Simulation summary

When a neutral antimony vacancy (V$_{Sb}$) in monoclinic SbPS$_{3}$ (space group P2$_{1}$/c, monoclinic) (Sb-rich) is calculated with r2SCAN+rVV10, the defect formation enthalpy ΔH$_{f}$ is 1.60 eV. We ran r2SCAN meta-GGA on rhombohedral InMg$_{5}$Te$_{6}$ (space group R-3m, rhombohedral) and found that its mass density is 5.13 g cm⁻³, its energy above the convex hull of competing phases is 85 meV atom⁻¹, its cohesive energy (E$_{coh}$) is 2.93 eV/atom and its D(E$_{F}$) is 0.19 per eV per atom. We ran r2SCAN meta-GGA on orthorhombic TlIr$_{8}$W (space group Cmmm, orthorhombic) and found that its magnetic moment is 0.00 Bohr magnetons per atom. We ran r2SCAN meta-GGA on orthorhombic Zr$_{3}$Hf$_{2}$Ge$_{5}$ (space group Pnma, orthorhombic) and found that its mean atomic volume is 18.5 Å³/atom. When cubic Th$_{3}$N$_{4}$ (trithorium tetranitride) (space group I-43d, cubic) is calculated with r2SCAN meta-GGA, the E$_{form}$ is -1.73 eV/atom. In the lab, Th3N4 (R-3m) shows a formation enthalpy of -1315 kJ/mol (298 K). We ran r2SCAN meta-GGA on a (111)-oriented surface of tetragonal Ca$_{4}$Sr$_{4}$Ba$_{4}$H$_{5}$F$_{19}$ (space group P-42m, tetragonal) and found that its specific surface energy is 0.45 J m-2. When tetragonal TiMn$_{2}$O$_{6}$ (space group P4$_{2}$/mnm, tetragonal) is calculated with r2SCAN+U, the computed bandgap energy is 0.91 eV. When tetragonal Sn$_{3}$IrBa (space group I4mm, tetragonal) is calculated with r2SCAN meta-GGA, the mass density is 8.54 g cm⁻³, the cohesive energy (E$_{coh}$) is 4.37 eV/atom and the D(E$_{F}$) is 0.348 per eV per atom. When witherite (barium carbonate) (space group Pnma, orthorhombic) is calculated with HSE06 hybrid DFT, the computed E$_{g}$^dir is 6.28 eV and the computed band-gap energy (incl. SOC) is 6.29 eV. When hydrogen at an interstitial site (H$_{i}$) in vacancy-ordered double perovskite cesium hexaiodotellurate(IV) is calculated with r2SCAN, against HSE06's band edges, the donor CTL below the CB minimum is 0.96 eV, the ionization energy of the deepest defect level, measured from the nearer band edge is 0.96 eV and the defect formation energy of interstitial hydrogen in the +1 charge state for E$_{F}$ at the top of the valence band is 0.50 eV. We ran HSE06 hybrid DFT on Pb2HfO4 (space group Aea2) and found that its computed bandgap energy is 3.24 eV. We ran r2SCANh on cubic Bi$_{4}$Cu$_{3}$La$_{3}$ (space group I-43d, cubic) and found that its mean atomic volume is 25.6 Å³/atom. When monoclinic Zr$_{6}$ON$_{5}$ (space group C2/m, monoclinic) is calculated with r2SCAN meta-GGA, the magnetic moment is 0.00 Bohr magnetons per atom. We ran r2SCAN meta-GGA on CdB6O10 (space group P213) and found that its bulk modulus K is 97 GPa. When cubic Al$_{6}$Zn$_{6}$NiGe$_{4}$P$_{12}$ (space group I-43m, cubic) is calculated with r2SCAN meta-GGA, the magnetic moment is 0.00 Bohr magnetons per atom. When AgSc15O16(SeO3)8 (space group P1) is calculated with r2SCAN meta-GGA, the bulk modulus K is 91 GPa.